Calculated properties

According to PET-OMAD-S (machine-learned potential), CdZn4SSe4 (R3m) (-0.75% uniaxial strain along [0001]) has an energy relative to the unstrained cell of 0.385 meV/atom and a uniaxial stress, positive in tension of -0.715 GPa.

At the DFT (r2SCAN) level, Y3Sc4GaN8 (Pmmm) (under uniaxial strain of +1% in the [100] direction) shows an energy relative to the unstrained cell of 1.206 meV/atom and a uniaxial stress, positive in tension of 3.130 GPa.

At the PET-MAD-S 1.6 (machine-learned potential) level, alpha-LiFeO2-type lithium indate (biaxial ε∥ = -3.6%, (001) plane) shows an energy relative to the unstrained cell of 22.28 meV/atom and a mean in-plane stress, positive in tension of -9.032 GPa.

At the PET-MAD-S 1.6 (machine-learned potential) level, ordered RuP0.5As0.5 (Pmc21) (shear strain of +4.5% between the [010] and [001] directions) shows an energy relative to the unstrained cell of 6.806 meV/atom and a shear stress of 3.054 GPa.